DFT results

We ran ωB97M-V/SMD//B3LYP-D4 on the second transition state in the aqueous cleavage of the Si-O bond of Si(OH)3-OAl(OH)2(H2O) (a cluster model of a silicate of Al) by OH⁻ (3 further explicit waters, etchant at 1 mol/L, associative path; at this point: Si-O breaks) and found that its Wiberg bond index of the Si–O bond to the leaving group is 0.23, its intrinsic atomic orbital (IAO) charge on the Si center is 1.90 e and its IAO-derived partial atomic charge on the O being displaced is -0.91 e.
We ran ωB97M-V/SMD//B3LYP-D4 on the intermediate in the aqueous cleavage of the Si-O bond of SiH2(OH)-OSiH3 (a cluster model of hydrogen silsesquioxane) by H3PO4 (3 further explicit waters, etchant at 1 mol/L, associative path; at this point: adduct) and found that its Wiberg bond index of the Si–O bond to the leaving group is 0.65, its intrinsic atomic orbital (IAO) charge on the Si center is 1.35 e and its IAO-derived partial atomic charge on the O being displaced is -1.01 e.
We ran ωB97M-V/SMD//B3LYP-D4 on the second intermediate in the aqueous cleavage of the Si-O bond of Si(NHSiH3)(OSiH3)(OH)-OSiH3 (a cluster model of silicon oxynitride) by acid hydrolysis with H3O⁺ (3 further explicit waters, etchant at 1 mol/L, associative path; at this point: adduct) and found that its Wiberg bond index of the Si–O bond to the leaving group is 0.61, its intrinsic atomic orbital (IAO) charge on the Si center is 1.86 e and its IAO-derived partial atomic charge on the O being displaced is -1.02 e.
We ran ωB97M-V/SMD//B3LYP-D4 on the first transition state in the aqueous cleavage of the Si-O bond of Si(OH)3-OSiH3 (a cluster model of SiO2) by water (helped by H3PO4) (3 further explicit waters, etchant at 1 mol/L, associative path; at this point: Si-O forms) and found that its Wiberg bond index of the Si–O bond to the leaving group is 0.63, its intrinsic atomic orbital (IAO) charge on the Si center is 1.89 e, its IAO-derived partial atomic charge on the O being displaced is -1.01 e and its bond order (Wiberg) of the nascent Si–O bond is 0.24.
We ran ωB97M-V/SMD//B3LYP-D4 on the aqueous Si–O cleavage intermediate of Si(OSiH3)3-OH (cluster model for SiO2) with F⁻ as the attacking species (3 further explicit waters, etchant at 1 mol/L, associative path; at this point: adduct) and found that its Wiberg bond index of the Si–O bond to the leaving group is 0.69, its intrinsic atomic orbital (IAO) charge on the Si center is 1.89 e, its IAO-derived partial atomic charge on the O being displaced is -0.88 e and its WBI of the newly formed Si–F bond is 0.44.
We ran ωB97M-V/SMD//B3LYP-D4 on the second transition state for Si–O bond cleavage in Si(OH)3-OSiF3 (SiO2 cluster model) by H3PO4 in aqueous solution (3 further explicit waters, etchant at 1 mol/L, associative path; at this point: Si-O breaks and H transfer) and found that its Wiberg bond index of the Si–O bond to the leaving group is 0.21, its intrinsic atomic orbital (IAO) charge on the Si center is 1.92 e and its IAO-derived partial atomic charge on the O being displaced is -1.03 e.
We ran ωB97M-V/SMD//B3LYP-D4 on the third intermediate in the aqueous cleavage of the Si-O bond of Si(OH)2F-OSiH3 (a cluster model of SiO2) by water (helped by NH4⁺) (3 further explicit waters, etchant at 1 mol/L, associative path; at this point: adduct) and found that its Wiberg bond index of the Si–O bond to the leaving group is 0.40, its intrinsic atomic orbital (IAO) charge on the Si center is 1.93 e and its IAO-derived partial atomic charge on the O being displaced is -0.87 e.
When the second transition state in the aqueous cleavage of the Si-O bond of Si(OH)-O at a corner of the cage Si4O6, whose other corners bear H (a cluster model of SiO2) by water (3 further explicit waters, in pure water, associative path; at this point: H transfer) is calculated with ωB97M-V/SMD//B3LYP-D4, the Wiberg bond index of the Si–O bond to the leaving group is 0.54, the intrinsic atomic orbital (IAO) charge on the Si center is 1.86 e and the IAO-derived partial atomic charge on the O being displaced is -1.03 e.